the Si_C defect near the SiO2/4H-SiC interface, polar-face model 3 (6.4 Å into the 4H-SiC from interface 1, the Si face, (0001), of 4H-SiC against SiO2, at a site bonded to 4 Si, Fermi level at the VBM of 4H-SiC, against Si and graphite) was studied in DFT-HSE06 (remark: one site in one model; not checked against measurements), where its formation energy (charge +2) equals 3.93 eV, its formation energy (charge +1) equals 3.73 eV and its formation energy (charge 0) equals 4.09 eV.
O_i near the interfaces of HfO2 with a SiO2 interlayer on Si(001) (0.1 Å into the amorphous SiO2 from interface 2, the first interface of SiO2 with HfO2, bonded to 1 Hf + 1 O + 1 Si at charge 0, bonded to 1 Hf + 1 Si at charge -2, Fermi level at the VBM of Si, against O2 molecules) was studied in DFT-r2SCAN (remark: one site in one model; not checked against measurements), where its formation energy (charge 0) equals 0.95 eV.
interstitial H near the HfO2/Ge(001) interface (1.2 Å into the Ge from interface 2, the lower (001) face of Ge against HfO2, bonded to 1 O at charge +1, bonded to 1 O at charge -1, Fermi level at the VBM of Ge, against H2 molecules) was studied in DFT-HSE06 (remark: one site in one model; includes a wider rearrangement of the stack; the H stays a proton, with its electrons on the stack's own atoms; its depth differs with its charge; not checked against measurements), where its formation energy (charge -1) equals 0.96 eV.
Within HISS, F on O's site in amorphous Ga-Zn oxide (Ga:Zn = 1:2) (at an O site originally bonded to Zn at 1.95 Å, Zn at 1.97 Å, Zn at 2.00 Å, Zn at 2.02 Å, Fermi level at the conduction band minimum, against ½F2 and ½O2) (remark: a learned potential made the glass; not checked against measurements; one site in one model; includes a lasting rearrangement of the glass) is found to have a formation energy (charge +1) of -0.96 eV.